First-principles data

Within r2SCAN, high-temperature Ru2Ge3 (+0.75% biaxial strain in the (001) plane) is found to have an electron effective mass m* of 2.02 m_e.
Within r2SCAN, Ga2Al3BN6 (P3m1) is found to have an electron effective mass m* of 0.34 m_e.
Within GFN1-xTB (tight binding), Ti3HfO8 (C222) (+1.5% uniaxial strain along [100]) (remark: doubtful) is found to have an electron effective mass m* of 1.21 m_e.
β-iron tetraphosphide (-1.5% biaxial strain in the (001) plane) was studied in PBEsol, where its electron effective mass m* equals 0.58 m_e.
Zn2MgO3 (Cmc21) (-1.5% biaxial strain in the (001) plane) was studied in PBEsol (remark: doubtful: the differences between the cells may be largely numerical noise or rounding), where its electron effective mass m* equals 0.23 m_e.
In2Sc2YN5 (Imm2) (+1% biaxial strain in the (001) plane) was studied in optB88-vdW, where its electron effective mass m* equals 0.28 m_e.
Hf2GeSiO8 (I-4) was studied in PBEsol, where its electron effective mass m* equals 1.21 m_e.
Within PBEsol, Zn4Cd3MgO8 (P3m1) (+2% biaxial strain in the (0001) plane) is found to have an electron effective mass m* of 0.09 m_e.
Sn4S7Se (R3m) was studied in BLYP, where its electron effective mass m* equals 0.48 m_e.
B2NP (Pmm2) was studied in PBE+D3(BJ), where its electron effective mass m* equals 0.59 m_e.
Sr3MgPtO6 (R-3c) (+0.8% uniaxial strain along [1-100]) was studied in revPBE (remark: doubtful), where its electron effective mass m* equals 3.45 m_e.
PbZnTe2 (P3m1) was studied in r²SCAN+rVV10, where its electron effective mass m* equals 0.32 m_e.